DFT results

Formula, System, Functional, Remark, Equilibrium charge state for E_F = E_VBM of a-HfO2 [e], Equilibrium charge state at E_F = E_C in a-HfO2 [e]
oxygen interstitial close to the amorphous HfO2/amorphous SiO2 interface, "1.8 Å into the amorphous HfO2 from interface 2, bonded to 4 Hf at charge +2, bonded to 2 Hf + 1 Si at charge -2", TASK, one site in one model; shallow levels aren't counted; includes a wider rearrangement of the stack; the defect moves or rebonds away from this site; its depth differs with its charge, 2, -2